First-principles data

When a thin (001)-oriented layer of MgAs₂ (thickness ≈ 8 Å, Bi substituted for the outermost As) is calculated with HISS, the theoretical band gap is 1.7 eV.